Calculated properties

At the DFT-r2SCAN level, In3Se2S2 (C2/m) shows a spin polarization P of the electric current (P < 0 for minority spin) of 0.00 %, a minimum directional plasma frequency of 1.67 eV, a maximum plasma frequency over all directions of 4.03 eV, an electron mean free path–resistivity product λρ_0 of 34.1 10⁻¹⁶ Ω m², a ρλ along the best axis of 24.8 10⁻¹⁶ Ω m² and a ρ$_{0λ}$ along the worst transport axis of 133.4 10⁻¹⁶ Ω m².

According to DD-r2SCANH with spin-orbit coupling, Cs2ZnSnTe4 (I-42m) has an excess of the smallest direct bandgap over the fundamental bandgap at the DD-r2SCANH level of 0.80 eV.

According to DFT-r2SCAN, Sr$_3$In$_2$P$_4$ (C2/c) has a mean atomic volume of 27.3 Å3/atom.

At the DFT-r2SCAN level, CeMn₂Si₂ (I4/mmm) shows a mean atomic volume of 17.8 Å3/atom.

According to DFT-r2SCAN, LiTiGa$_6$ (P4/mmm) has a mean atomic volume of 15.4 Å3/atom.

At the spin-polarised G₀W₀@r2SCAN (with r2SCAN+U's spin-orbit coupling added) level, A-site-ordered perovskite SrCu$_3$Sn$_4$O$_{12}$ (start: r²SCAN) shows a r2SCAN+G0W0 band gap with SOC of 2.95 eV, a CBM exchange splitting Δ$_{ex}$ (G₀W₀/r²SCAN + SOC) of 0.08 eV and an energy of the lowest unoccupied d level above the conduction band minimum (G0W0 on r2SCAN, with SOC) of 0.76 eV.

At the DFT-PBEsol level, the Pd$_3$AgBi(10$\bar{1}$) surface (P2$_1$/m) shows a surface energy σ of 1.12 J/m^2.

According to DFT-r2SCAN, ordered AgGa$_{0.5}$Al$_{0.5}$Te$_2$ (I$\bar{4}$) has a r2SCAN-BTE κ$_l$ ∥ a at 300 K of 1.69 W/(m K), a r2SCAN lattice thermal conductivity κ$_L$ in the b direction at 300 K from the phonon Boltzmann equation of 1.69 W/(m K), a phonon thermal conductivity along the c axis at 300 K from r2SCAN Boltzmann transport calculations of 1.62 W/(m K), a mean free path above which phonons carry half of the heat at 300 K (Boltzmann transport, r²SCAN) of 74.2 nm, a mean κ$_{lat}$ at 300 K with no phonon–isotope scattering (r2SCAN phonon BTE) of 1.67 W/(m K) and a four-phonon scattering fraction for heat-carrying modes at 300 K from the Boltzmann transport equation with r2SCAN of 24.0 %.

At the r2SCAN+rVV10 level, Gd$_2$SeI$_2$ (R$\bar{3}$m) shows a highest magnetic moment on any atom of 7.09 μ_B, a magnetization of 0.00 T, an abs(P(E$_F$)) of 0.00 % and a ferromagnetic stabilization energy relative to the lowest competing magnetic order of -45 meV per magnetic atom.

According to DFT-r2SCAN, the Sr$_3$ZnAl$_4$(010) surface (Pmmn) has a surface energy σ of 0.69 J/m^2.

According to PET-OMAD, anharmonic (SCPH), on a structure that the potential relaxed and DFT didn't, fresnoite (Ba$_2$TiSi$_2$O$_8$) (temperature: 300) has a static ω$_{min}$ in the supercell (SCPH, ML potential, T = 300 K) of 25 cm^-1, a lowest static phonon frequency among unit-cell-doubling modes at 300 K from SCPH using a machine-learning interatomic potential of 25 cm^-1, an anharmonicity measure σ including zero-point motion at 300 K from SCPH with a machine-learned potential of 0.22, a vibrational free energy at 300 K from SCPH with a machine-learned potential of 41.3 meV atom⁻¹, a dynamical stabilization temperature (SCPH, machine-learned potential) of 0.0 K and a lattice anharmonicity σ at 300 K (SCPH with a machine-learned force field, zero-point effects omitted) of 0.21.

At the Boltzmann equation in r2SCAN+rVV10 level, AgInTeSe (I2$_1$2$_1$2$_1$) shows an off-diagonal share of the lattice thermal conductivity at 300 K from r2SCAN Boltzmann transport of 15.25 %, a max/min LTC anisotropy at 300 K (DFT-r2SCAN + BTE) of 1.21, a lattice thermal conductivity along the least conductive direction at 300 K (BTE, r2SCAN) of 0.63 W/(m K), a mean fractional phonon linewidth at T = 300 K from r²SCAN Boltzmann transport calculations of 6.56 % and an average lattice thermal conductivity at 300 K (r2SCAN+rVV10) of 0.694 W/(m K).